Compound, Symmetry, Method, Remark, Result
orthorhombic DyFe3B, Imma, DFT (PBE), -, lattice parameter a 4.799 Å; b-axis length 7.457 Å; c lattice constant 7.957 Å
tetragonal Ce3HfO8, P4/mmm, LAK, doubtful, mh* (harmonic average over directions) 1.538 m_e